{"compound": "Zr3TiN4", "space_group": "R-3m", "method": "anisotropic Eliashberg theory in PBEsol", "anisotropic Eliashberg Tc [K]": 9.2}
{"compound": "Nb2Se", "space_group": "P4/nmm", "method": "anisotropic Eliashberg theory in PBEsol", "anisotropic Eliashberg Tc [K]": 4.0}
{"compound": "La4Mg", "space_group": "I4/m", "method": "anisotropic Eliashberg theory in PBEsol", "anisotropic Eliashberg Tc [K]": 7.2}
{"compound": "Ba2CuS2Cl2", "space_group": "I4/mmm", "method": "anisotropic Eliashberg theory in PBEsol", "anisotropic Eliashberg Tc [K]": 0.0}
{"compound": "YMgTl2", "space_group": "Fm-3m", "method": "anisotropic Eliashberg theory in PBEsol", "anisotropic Eliashberg Tc [K]": 2.7}
{"compound": "CaY2SbPo2", "space_group": "P-3m1", "method": "anisotropic Eliashberg theory in PBEsol", "anisotropic Eliashberg Tc [K]": 0.0}
{"compound": "K2MgPb6", "space_group": "P-3m1", "method": "anisotropic Eliashberg theory in PBEsol", "anisotropic Eliashberg Tc [K]": 1.9}
{"compound": "TiCuAuZn", "space_group": "F-43m", "method": "anisotropic Eliashberg theory in PBEsol", "anisotropic Eliashberg Tc [K]": 0.5}
{"compound": "Ba2RhH4", "space_group": "I4/mmm", "method": "anisotropic Eliashberg theory in PBEsol", "anisotropic Eliashberg Tc [K]": 0.0}